First-principles data

Crystal & Symmetry & System & Theory & Remark & Result \\
\hline
Fr$_2$GeCl$_4$ & I4/mmm & - & rMS-RPBEl & - & mean electron mass 0.31 m_e \\
Sr2Al3Ge & R-3m & - & r²SCAN & - & volume 22.9 Å³/atom \\
nickel copper telluride NiCuTe & F$\bar{4}$3m & (001) biaxial strain, ε = -3% & r2SCAN+SOC & - & volume 16.3 Å³/atom \\
Ga$_3$NSb$_2$ & F222 & - & SG4 & - & volume 21.6 Å³/atom \\
MgTiZn intermetallic & P4/nmm & - & HSE & - & energy of formation -0.08 eV/atom \\
Ba6ZrSe5S3 & Fmm2 & - & revTPSS & - & calculated band gap 2.12 eV \\
tin phosphide SnP & Cm & - & rVV10 & - & density of states within about 0.4 eV of the Fermi level 0.120 states/eV per atom \\
Ba$_2$Zn$_2$AsSbF$_2$ & P4mm & - & r2SCAN+SOC & - & energy of formation -2.05 eV/atom \\
InB$_2$P$_3$ & P3m1 & - & HISS & - & density of states within about 0.2 eV of the Fermi level 0.155 states/eV per atom \\
ordered Mg$_{0.25}$Hg$_{0.75}$Te & P$\bar{4}$3m & - & PET-OMAD-S (machine-learned potential) & - & shear modulus (Hill average) 8.08 GPa; Young's modulus (Hill average) 22.58 GPa; elastic constant C11 41.49 GPa; elastic constant C12 33.72 GPa; elastic constant C44 13.15 GPa; Poisson's ratio (Hill average) 0.396 \\
scandium iron cobalt carbide ScFeCo$_2$C & P4/mmm & - & PBEsol+SOC & - & density of states within about 0.4 eV of the Fermi level 0.680 states/eV per atom; largest spin moment on one atom 0.500 μB; largest orbital moment on one atom, in size 0.044 μB \\
silver mercury gallium sulfide AgHg$_2$GaS$_4$ & I$\bar{4}$2m & (001) biaxial strain, ε = +2% & HISS+SOC & - & calculated band gap 1.69 eV \\
GeTiO$_4$ & Cc & (100) biaxial strain, ε = +2% & HSE12 & - & volume 22.2 Å³/atom \\
In4PAsSb2 & R3m & - & PET-OMAD-S (machine-learned potential) & without LO-TO splitting & top optical phonon 297 cm-1 \\
Cs2NaInBr6 & Fm-3m & - & r²SCAN & - & static permittivity 8.3 \\
InAl$_2$B$_2$As$_5$ & R3m & - & DFT-LDA & doubtful: it includes the strain energy of another functional's geometry & energy of formation 0.04 eV/atom \\